{"compound": "O–Ar pair (neutral atoms, isolated)", "system": "sign convention: + for a positive Ar end, state: lowest found", "method": "scalar-relativistic r²SCAN", "dipole moment at a separation of 2.4 Å [D]": 0.50, "dipole moment at a separation of 2.6 Å [D]": 0.32, "dipole moment at a separation of 2.8 Å [D]": 0.20}
{"compound": "gas-phase dissociation SbMe2(iPr)⁺ → SbMe2⁺ + iPr", "method": "ωB97M-V//ωB97X-D3(BJ)", "remark": "not checked against measurements", "E_diss at 0 K [eV]": 2.04}
{"compound": "4H-carborundum", "system": "Pd_{Si} center, 4H phase, h site of the Si sublattice, -1 charge state, spin moment 3 μB", "method": "HSE06 (partly with r²SCAN force constants) + T-matrix", "remark": "not checked against measurements; the defect's scattering is probably a little low; a weak resonance can come from the cell's size; leaves out scattering by the defect's spin or reorientation; from a small supercell, whose images affect the defect strongly", "frequency of resonant phonon scattering [THz]": 4.0}
{"compound": "reaction Ru(C2H5)Cp(CO)2* → Ru(CH3CH)Cp(CO)2* + H* on Ru(0001) precovered with 3.8 NH per nm²", "system": "slab area 1.59 × 10⁻¹⁴ cm² per cell", "method": "RPBE//rev-vdW-DF2", "transition-state energy referenced to the vapor-phase reactant [eV]": 0.97, "transition-state energy relative to that on the clean surface, both referenced to the gas phase [eV]": 0.85}
{"compound": "gas-phase dissociative electron attachment e⁻ + SiH2Et2 → SiHEt2 + H⁻", "method": "ωB97M-V//ωB97X-D3(BJ)", "remark": "not checked against measurements", "thermochemical threshold at 0 K [eV]": 3.24}
{"compound": "(In, Ta)-codoped t-ZrO2 (P42/nmc) with dopants on 6.25% and 6.25% of cation sites, respectively", "system": "σ = 0, single SQS configuration, Zr28In2Ta2O64", "method": "r²SCAN+rVV10", "CN_eff(O)": 3.2, "average bond distance of O to its bonded neighbors [Å]": 2.137}
{"compound": "amorphous GaZnO_x (Ga/Zn = 1/1)", "system": "Zn atom (neighbours O at 1.94, 2.01 and 2.35 Å; nearest metal Zn at 2.74 Å; 2.86 Å from the defect) with the most spin in its sphere at an O vacancy holding one H (charge 0; as H on metal; the missing O was bonded to 1 Ga and 3 Zn; nearest metals Ga at 1.9 Å, Zn at 2.4 Å, Zn at 2.6 Å, Ga at 2.8 Å and Zn at 2.9 Å)", "method": "HSE06 on r²SCAN geometries", "remark": "a learned potential made the glass; this form is never the stable one in HSE06", "spin-up minus spin-down s-electron count in the atomic PAW sphere [electrons]": 0.079, "atomic p spin population (PAW sphere) [electrons]": 0.054, "d-projected spin population within the atomic PAW sphere [electrons]": 0.004}
{"compound": "single Cu atom on freestanding monolayer 1H-TaS2 with a V_Ta defect", "method": "RPBE on rev-vdW-DF2 geometries", "remark": "not checked against measurements; leaving the opening costs more", "out-of-plane migration barrier through the layer, starting at the deepest site [eV]": 0.73}
{"compound": "amorphous Hf2Si2O5N2", "system": "reaction Si-N + NH3 → Si-NH2 + H-N of one molecule with one Si-N bond, at one 1.72 Å bond picked as typical, with the attacked Si bonded to 2 O and 2 N, and the leaving N to 3 Si at angles of 109° and 128° to the bond", "method": "transition-state theory on r²SCAN+rVV10", "remark": "not checked against measurements; a learned potential made the glass; other bonds change too; may be several orders of magnitude too high; the search is unsure in glasses with a metal; the attacked bond doesn't fully break; no tunnelling or back reaction", "decadic logarithm of the rate coefficient in s⁻¹ for a molecule in the site neighbouring the bond at 25 °C": -15.5, "lg r at 25 °C (reaction frequency r per bond in s⁻¹, gas uptake equilibrated at 1 bar)": -30.5}
{"compound": "amorphous multicomponent oxide with In, Ga and Zn cations in a mole ratio of 2:1:1", "system": "In atom (bonded to 5 O; 3.29 Å from the defect) at an O vacancy holding two H (charge +2; as one H on metal and a hydroxyl; the missing O was bonded to 3 In and 1 Zn; nearest metals Zn at 1.8 Å, In at 2.1 Å, In at 2.4 Å, In at 2.4 Å and Ga at 3.8 Å)", "method": "r2SCAN meta-GGA", "remark": "not checked against measurements; a learned potential made the glass; without the cell's charged background, about 0.2 eV higher per unit of positive charge; with the core hole its sign may differ", "initial-state In 1s core-level binding energy shift relative to the In average in the defect-free film [eV]": 0.43, "ΔEB(In 1s, initial state) with respect to the same site in the defect-free cell [eV]": 0.13}
{"compound": "an adatom of Y on free-standing monolayer h-BN", "method": "rev-vdW-DF2", "remark": "not checked against measurements", "binding energy of the free neutral atom to the sheet (positive if bound) [eV]": 0.54}
{"compound": "amorphous In-Ga-Zn oxide (In:Ga:Zn = 10:1:1)", "system": "In atom (bonded to 5 O at 2.07 to 2.31 Å), defect-free, quenched sample 4", "method": "r2SCAN meta-GGA", "remark": "such values missed their lab check, which had only other elements; a learned potential made the glass", "C_Q(¹¹⁵In) [MHz]": -162, "asymmetry parameter η of the electric field gradient tensor": 0.82}
{"compound": "melt-quenched amorphous InGaZnO4 (quench rate 270 K/ps)", "system": "O atom (bonded to 2 In and 3 Zn at 2.08 to 2.33 Å), quenched sample no. 4, free of defects", "method": "LAK on r²SCAN geometries", "remark": "such values missed their lab check; a learned potential made the glass", "¹⁷O quadrupole coupling C_Q (eQV_zz/h) [MHz]": 2.07}
{"compound": "[Cu(C2H7NO)2(H2O)2]²⁺ complex in water", "system": "octahedral, doublet, ligand bound by 2 alcohol OH and 2 amine N, protonated at coordinated alcohol O ×2; ligand, in any protonation state: ethanolamine", "method": "ωB97M-V/SMD//B3LYP-D4 with no outer waters", "HOMO energy [eV]": -10.274, "lowest unoccupied MO energy (orbital may be spatially diffuse) [eV]": -0.677, "ΔG_solv (implicit solvent) [kJ/mol]": -815.0, "μ (center-of-mass origin) [D]": 4.22}
{"compound": "β-Si3N4(0001) with 6.0 OH and 6.0 NH per nm²", "system": "reaction N-H* + HfCl4 → N-HfCl3* + HCl, 1.50 nm² cell", "method": "rev-vdW-DF2//r²SCAN+rVV10", "remark": "not checked against measurements; other bonds change too; the slab has a lower form", "E(adsorbed products) − E(separated reactants) [eV]": 0.35, "overall energy change of reaction from isolated reactants to isolated products [eV]": 0.74, "product desorption energy [eV]": 0.40}
{"compound": "MoO(PhMe) adsorbed on Mo(110)", "method": "RPBE//rev-vdW-DF2", "remark": "the same calculation in rev-vdW-DF2 missed its lab check", "E_f (vs. Mo(s), CH4(g), H2O(g), H2(g)) [eV]": 6.83}
{"compound": "the gas-phase dissociative ionization e⁻ + GeMe2Et → GeMeEt⁺ + CH3 + 2 e⁻", "method": "r²SCAN-D4//ωB97X-D3(BJ)", "remark": "not checked against measurements", "thermochemical threshold at 0 K [eV]": 9.62}
{"compound": "an O vacancy in amorphous In-Ga-Zn oxide (In:Ga:Zn = 3:1:1)", "system": "168-atom sample no. 1", "method": "HISS + transition-state theory with r²SCAN prefactors", "remark": "a learned potential made the glass; not checked against measurements", "log₁₀ Dq (cm² s⁻¹), q = +2, at 100 °C": -23.7, "log₁₀ Dq (cm² s⁻¹), q = +2, at 200 °C": -18.7, "log₁₀ Dq (cm² s⁻¹), q = +2, at 300 °C": -15.4, "log₁₀ Dq (cm² s⁻¹), q = +2, at 400 °C": -13.1}
{"compound": "N dangling bond (backed by three Ga) with O in place of the N near the interface of Al2SiO5 on GaN(0001)", "system": "1.2 Å deep in GaN, interface 2, N-face (000-1) GaN/Al2SiO5", "method": "r2SCAN meta-GGA", "remark": "one site in one model; the same calculation in HSE06 missed its lab check", "+1/0 CTL relative to the GaN VBM [eV]": 0.32}
{"compound": "a-HfSiO4", "system": "reaction Hf-O + HCl → Hf-Cl + H-O of one molecule with one Hf-O bond, scissile bond 2 Å, one site picked for a low-lying TS, Hf reaction center bound to 6 O, departing O bound to 1 Si and 1 Hf at 164° from the scissile bond", "method": "PBE0-D3(BJ) on r²SCAN+rVV10 geometries", "remark": "a learned potential made the glass", "calculated supercell bandgap at the Γ point prior to insertion of the molecule [eV]": 6.72}
{"compound": "solid-phase Al(C6H15N)Br3 (with C6H15N given by the SMILES CCN(CC)CC)", "system": "molecular crystal, space group Pna21, 4 formula units per primitive cell, an ordered model of a disordered crystal", "method": "rev-vdW-DF2", "remark": "this method missed its lab check on differences between like compounds; this functional's sublimation energies depend on the pseudopotentials", "sublimation energy excluding zero-point and thermal contributions [kJ/mol]": 118.3, "latent heat of sublimation at 298 K, estimated by subtracting 2RT from the static energy [kJ/mol]": 113.3, "E(unrelaxed isolated molecule) − E(crystal per molecule) [kJ/mol]": 121.7, "energy change on relaxing an isolated molecule from its crystal geometry [kJ/mol]": -3.4}
{"compound": "Si–O scission in SiO2 by NH2OH(aq) (attacking atom: O, cluster model: Si(OH)F2-OSiH3)", "system": "microsolvated by 3 extra waters, 1 mol/L etchant, associative route", "method": "ωB97M-V/SMD//B3LYP-D4", "remark": "this method missed its lab check; the change with temperature is unreliable", "effective activation Gibbs energy at 80 °C (maximum rise above the lowest preceding minimum, reactants and off-path minima included) [kJ/mol]": 69.8, "log10 k (Eyring, per bond, k in s⁻¹, 80 °C, 1 M etchant)": 2.5}
{"compound": "amorphous multicomponent oxide with In, Ga and Zn cations in a mole ratio of 3:1:2", "system": "O atom (neighbours Ga at 1.82 Å (which has 4 O), Zn at 1.92 Å (4 O), Zn at 1.94 Å (3 O); 3.19 Å from the defect) at interstitial H (charge -1; as H on metal; nearest metals Zn at 1.6 Å, In at 2.1 Å, Zn at 2.6 Å, Zn at 2.7 Å and Zn at 3.1 Å)", "method": "HSE06 ΔSCF on r²SCAN geometries", "remark": "not checked against measurements; a learned potential made the glass; usually not the lowest form at this charge; without the cell's charged background, about 0.2 eV higher per unit of positive charge", "O 1s core-level shift (CLS) from the mean O binding energy in the pristine film [eV]": 0.03}
{"compound": "cobalt metal (Co)", "space_group": "P63/mmc, No. 194", "system": "(0001) cleavage through a layer of substitutional Nb on Co sites, 1 Nb per 4 primitive in-plane unit cells (planar density 4.78 × 10¹⁴ cm⁻²), electrically neutral cell, fracture plane between layers initially 1.98 Å apart", "method": "RPBE on rescaled PBEsol geometries", "remark": "not checked against measurements", "change in rigid work of separation per Nb atom relative to the pure crystal [eV]": 0.03, "σ_max of the rigid traction–separation curve (estimated at the PBEsol peak position) [GPa]": 28.0, "relative change in cohesive strength vs. the pure crystal (estimated at the separation where the PBEsol traction peaks) [%]": -3.2}
{"compound": "α-calcium difluoride", "system": "W_{i} center", "method": "G0W0 from r²SCAN + r²SCAN relaxation energies", "remark": "a lower state may be missing; spin-orbit coupling matters here, and is left out; less sure for a partly filled d or f shell; an unsure finite-size correction; the host's gap may be too narrow; not converged with the cell's size; not checked against measurements", "(+3/+2) CTL above the VBM [eV]": 6.12, "(+2/+1) CTL above the VBM [eV]": 8.54}
{"compound": "H–In pair (neutral atoms, isolated)", "system": "lowest state found, classical two-body scattering using the repulsive portion of V(R), COM collision energy", "method": "scalar-relativistic CCSD(T)", "remark": "not checked against measurements", "diffusion cross section at 100 eV [Å²]": 1.11, "diffusion cross section at 300 eV [Å²]": 0.531, "diffusion cross section at 1000 eV [Å²]": 0.196, "diffusion cross section at 3000 eV [Å²]": 0.0627}
{"compound": "gaseous ReBr", "system": "name: rhenium monobromide", "method": "ωB97M-V//ωB97X-D3(BJ)", "remark": "not checked against measurements", "vertical detachment energy of the anion [eV]": 2.11}
{"compound": "Mn at the Σ7 (321)[-111] symmetric tilt grain boundary in fcc Ir", "system": "substituting for Ir 2.0 Å from the boundary plane, one solute atom per 0.83 nm²", "method": "r2SCAN meta-GGA", "remark": "this method missed its lab check", "energy of the segregated solute minus that of the solute on a substitutional site in bulk Ir [eV]": -0.04}
{"compound": "zinc blende cadmium monosulfide", "system": "Ta_{i} center, under the most favourable growth conditions for the dopant, Δμ_Ta = -0.63 eV relative to the elemental phase", "method": "r²SCAN with HSE06 band edges", "remark": "a lower state may be missing; not checked against measurements", "E_form at the VBM (q = +2) [eV]": 1.11, "E_form at the VBM (q = +1) [eV]": 2.93}
{"compound": "gaseous AlH(NEt2)", "system": "name: (diethylamido)hydridoaluminium", "method": "ωB97M-V//ωB97X-D3(BJ)", "Al 3p character of the excess-electron orbital in the relaxed anion [%]": 49, "Al 3s character of the excess-electron orbital in the relaxed anion [%]": 33, "H 1s character of the excess-electron orbital in the relaxed anion [%]": 11, "RMS radius of the excess-electron orbital in the relaxed anion [Å]": 2.0}
{"compound": "amorphous In-Ga-Zn oxide (In:Ga:Zn = 2:3:1)", "system": "O atom (neighbours In at 2.04 Å (which has 5 O), In at 2.08 Å (6 O), In at 2.11 Å (6 O); 2.63 Å from the defect) at interstitial H (charge -1; as H on metal; nearest metals In at 1.8 Å, In at 2.1 Å, Ga at 2.9 Å, In at 3.0 Å and Ga at 3.4 Å)", "method": "HSE06 on r²SCAN geometries", "remark": "such values missed their lab check; a learned potential made the glass; usually not the lowest form at this charge", "¹⁷O quadrupole coupling C_Q (eQV_zz/h) [MHz]": 4.67, "asymmetry parameter η of the electric field gradient tensor": 0.49}
{"compound": "gaseous AlI3, the monomer of Al2I6", "system": "from the crystal with space group P21/c, 2 formula units per primitive cell", "method": "rev-vdW-DF2", "μ [D]": 0.01, "lowest vibrational frequency in the harmonic approximation [1/cm]": 61}